Simulation summary

MS2 run on tetragonal perovskite lead titanate, +2.4% biaxial strain in the (100) plane (remark: doubtful: it includes the strain energy of another functional's geometry) finished: elastic strain energy = 5.016 meV/atom
SevenNet-0 (machine-learned potential) run on CoRh [P-3m1, No. 164], +1% uniaxial strain along [11-20] finished: elastic strain energy = 0.673 meV/atom, uniaxial stress (tension positive) = 1.669 GPa